First-principles data

the gas-phase dissociative electron attachment e⁻ + AsH2(iPr) → AsH(iPr) + H⁻ by B2GP-PLYP-D3(BJ)//ωB97X-D3(BJ) (remark: not checked against measurements) → 0 K thermochemical limit for the reaction 2.49 eV
gas-phase dissociative ionization e⁻ + Mo(NtBu)(NH2)2 → Mo(NH2)2 + NtBu⁺ (rearranged) + 2 e⁻ by PBE0-D3(BJ)//ωB97X-D3(BJ) (remark: not checked against measurements; a ground state's spin is unsure) → 0 K thermochemical limit for the reaction 10.12 eV
gas-phase dissociative ionization e⁻ + Ir(PMe3) → Ir⁺ + PMe3 + 2 e⁻ by r2SCAN-D4//ωB97X-D3(BJ) (remark: not checked against measurements; a ground state's spin is unsure) → 0 K thermochemical limit for the reaction 11.79 eV
gas-phase ion-pair formation e⁻ + SiCl2(OMe) → SiCl(OMe)⁺ + Cl⁻ + e⁻ by CCSD(T)//ωB97X-D3(BJ) (remark: not checked against measurements) → 0 K thermochemical limit for the reaction 8.26 eV
e + Ru(CO)2(N2) → CO + Ru(CO)(N2)+ + 2e (dissociative ionization, gas phase) by ωB97M-V//ωB97X-D3(BJ) (remark: not checked against measurements; unsure, as CCSD(T) disagrees) → 0 K thermochemical limit for the reaction 8.79 eV
reaction Mo(C6H6)(CO)3(g) + e⁻ → Mo(C6H6)(CO)2⁻(g) + CO⁺(g) + e⁻ by r2SCAN-D4//ωB97X-D3(BJ) (remark: not checked against measurements) → 0 K thermochemical limit for the reaction 14.92 eV
the gas-phase dissociative electron attachment e⁻ + HfCl3(StBu) → HfCl2(StBu)⁻ + Cl by ωB97M-V//ωB97X-D3(BJ) (remark: not checked against measurements; a ground state's spin is unsure; spin-contaminated) → 0 K thermochemical limit for the reaction 4.21 eV
the gas-phase dissociative electron attachment e⁻ + MoCl3(NCMe)2 → MoCl2(NCMe)2⁻ + Cl, NCMe: acetonitrile by B2GP-PLYP-D3(BJ)//ωB97X-D3(BJ) (remark: not checked against measurements; a ground state's spin is unsure) → 0 K thermochemical limit for the reaction 3.01 eV
gas-phase dissociative ionization e⁻ + SnCl3(OSiMe3) → SnCl3 + OSiMe3⁺ (rearranged) + 2 e⁻ by B2GP-PLYP-D3(BJ)//ωB97X-D3(BJ) (remark: not checked against measurements) → 0 K thermochemical limit for the reaction 9.89 eV
dissociative ionization of gas-phase WCl2Br by electron impact to give WCl2⁺ + Br + 2e⁻ by B2GP-PLYP-D3(BJ)//ωB97X-D3(BJ) (remark: not checked against measurements) → 0 K thermochemical limit for the reaction 11.83 eV
gas-phase ion-pair dissociation e⁻ + ReOF → ReO⁺ + F⁻ + e⁻ by r2SCAN-D4//ωB97X-D3(BJ) (remark: not checked against measurements; a ground state's spin is unsure) → 0 K thermochemical limit for the reaction 11.14 eV
process e⁻ + Fe(CO)4(NH3) → Fe(CO)3(NH3)⁻ + CO (DEA, gas phase) by PBE0-D3(BJ)//ωB97X-D3(BJ) (remark: not checked against measurements; the double hybrid and the other functionals disagree) → 0 K thermochemical limit for the reaction 0.48 eV
gas-phase dissociative ionization e⁻ + MoCp2(OH) → MoCp2 + OH⁺ + 2 e⁻ by PBE0-D3(BJ)//ωB97X-D3(BJ) (remark: not checked against measurements) → 0 K thermochemical limit for the reaction 15.97 eV
electron-induced loss of a singly charged fluorine cation from gas-phase CF3Cl leaving neutral CF2Cl and 2 free electrons by ωB97M-V//ωB97X-D3(BJ) → 0 K thermochemical limit for the reaction 22.72 eV
e + RuH(CO)3 → CO + RuH(CO)2+ + 2e (dissociative ionization, gas phase) by ωB97M-V//ωB97X-D3(BJ) (remark: not checked against measurements) → 0 K thermochemical limit for the reaction 8.84 eV
the gas-phase dissociative electron attachment e⁻ + BFI2 → BFI + I⁻ by r2SCAN-D4//ωB97X-D3(BJ) (remark: not checked against measurements) → 0 K thermochemical limit for the reaction 0.28 eV
the gas-phase dissociative electron attachment e⁻ + Si(NEt2)2 → Si(NEt2) + NEt2⁻ by B2GP-PLYP-D3(BJ)//ωB97X-D3(BJ) (remark: not checked against measurements) → 0 K thermochemical limit for the reaction 2.80 eV
gas-phase dissociative ionization e⁻ + P(vinyl)2 → P(vinyl) + C2H3⁺ + 2 e⁻ by r2SCAN-D4//ωB97X-D3(BJ) (remark: not checked against measurements) → 0 K thermochemical limit for the reaction 11.97 eV
the gas-phase dissociative ionization e⁻ + AlH3 → AlH2⁺ + H + 2 e⁻ by r2SCAN-D4//ωB97X-D3(BJ) (remark: not checked against measurements) → 0 K thermochemical limit for the reaction 10.69 eV
gas-phase ion-pair formation e⁻ + MoMeF5 → MoF5⁻ + CH3⁺ + e⁻ by B2GP-PLYP-D3(BJ)//ωB97X-D3(BJ) (remark: not checked against measurements) → 0 K thermochemical limit for the reaction 7.58 eV
gas-phase ion-pair formation e⁻ + Sn(OMe)3 → Sn(OMe)2⁻ + OCH3⁺ (rearranged) + e⁻ by PBE0-D3(BJ)//ωB97X-D3(BJ) (remark: not checked against measurements) → 0 K thermochemical limit for the reaction 7.77 eV
the gas-phase dissociative ionization e⁻ + TaHCl2 → TaHCl + Cl⁺ + 2 e⁻ by B2GP-PLYP-D3(BJ)//ωB97X-D3(BJ) (remark: not checked against measurements; a ground state's spin is unsure) → 0 K thermochemical limit for the reaction 18.22 eV
gas-phase dissociative electron attachment e⁻ + HfCp(NH2)2 → Hf(NH2)2 + Cp⁻ by B2GP-PLYP-D3(BJ)//ωB97X-D3(BJ) (remark: not checked against measurements; the spin-orbit correction may lower a closed shell slightly too much) → 0 K thermochemical limit for the reaction 2.57 eV
gas-phase ion-pair formation e⁻ + SnCl3(OiPr) → SnCl3⁻ + OiPr⁺ (rearranged) + e⁻ by PBE0-D3(BJ)//ωB97X-D3(BJ) (remark: not checked against measurements) → 0 K thermochemical limit for the reaction 4.62 eV
gas-phase dissociative electron attachment e⁻ + AlMe2(CH2Ph) → AlMe2⁻ + CH2Ph by r2SCAN-D4//ωB97X-D3(BJ) (remark: not checked against measurements) → 0 K thermochemical limit for the reaction 2.04 eV
the gas-phase dissociative electron attachment e⁻ + GeF(OH)2 → GeF(OH)⁻ + OH by PBE0-D3(BJ)//ωB97X-D3(BJ) (remark: not checked against measurements) → 0 K thermochemical limit for the reaction 1.53 eV
gas-phase dissociative ionization e⁻ + CuF(vtms) → Cu(vtms) + F⁺ + 2 e⁻, vtms: vinyltrimethylsilane by PBE0-D3(BJ)//ωB97X-D3(BJ) (remark: not checked against measurements) → 0 K thermochemical limit for the reaction 23.03 eV
gas-phase ion-pair dissociation e⁻ + SiCl(OSiH3) → Si(OSiH3)⁺ + Cl⁻ + e⁻ by B2GP-PLYP-D3(BJ)//ωB97X-D3(BJ) (remark: not checked against measurements) → 0 K thermochemical limit for the reaction 7.27 eV
gas-phase dissociative ionization e⁻ + RuCpH(CO) → RuH(CO) + Cp⁺ + 2 e⁻ by B2GP-PLYP-D3(BJ)//ωB97X-D3(BJ) (remark: not checked against measurements) → 0 K thermochemical limit for the reaction 12.22 eV
the gas-phase dissociative ionization e⁻ + Si2H5 → SiH2⁺ + SiH3 + 2 e⁻ by B2GP-PLYP-D3(BJ)//ωB97X-D3(BJ) (remark: not checked against measurements) → 0 K thermochemical limit for the reaction 11.37 eV
gas-phase ion-pair dissociation e⁻ + CHF2CF2CH2F → CHF2CFCH2F⁺ + F⁻ + e⁻, parent molecule: 1,1,2,2,3-pentafluoropropane by B2GP-PLYP-D3(BJ)//ωB97X-D3(BJ) (remark: not checked against measurements) → 0 K thermochemical limit for the reaction 10.33 eV
gas-phase dissociative electron attachment e⁻ + AlMe(nBu) → Al(nBu) + CH3⁻ by PBE0-D3(BJ)//ωB97X-D3(BJ) (remark: not checked against measurements) → 0 K thermochemical limit for the reaction 2.11 eV